crystal, space group, method, remark, net magnetization [μB per atom]
OPb3Zr5, P6_3/mcm, DFT-PBEsol, -, 0.0
F6NiPr, P-1, r2SCAN+U, 4f moments left out, 0.0
Tc2V3, I4/mmm, DFT (r2SCAN), -, 0.0
silicon ditelluride (SiTe2), P-3m1, vdW-DF-cx, -, 0.0
C4N2Nb2O2W5, P6_3/mmc, DFT (r2SCAN), -, 0.0
tristrontium diarsenate (Sr3(AsO4)2), R-3m, DFT (r2SCAN), -, 0.0
AlNiTa, Imma, DFT (r2SCAN), the magnetic order is undecided, 0.1
LiO8Sb3, Immm, hybrid DFT (HSE06), -, 0.0
SrBeGeO4, Cc, DFT (r2SCAN), -, 0.0
La3AlBr3, Pm-3m, r2SCAN+rVV10, -, 0.0
AlLaN2, P3_121, DFT (r2SCAN), -, 0.0
Co7Ge2Si16, R-3m, DFT (r2SCAN), -, 0.0
RaSnO3, Pm-3m, r2SCAN+rVV10, -, 0.0
B12CeIn9O36Sc2, P-3, DFT (r2SCAN), the magnetic order is undecided, 0.0
BaBiCl5, C2/c, HSEsol, -, 0.0
LiTm2PS2, P-3m1, DFT (r2SCAN), 4f moments left out, 0.0